DFT results

When the Si-terminated MoSi2(10-11) slab (hexagonal bulk structure) with Mo(PF3)4 adsorbed is calculated with rev-vdW-DF2, the shortest bond from adsorbate Mo to surface Si is 2.57 Å, the longest Mo-P bond length within the adsorbate is 2.42 Å and the F-P bond length within the adsorbate is 1.58 Å.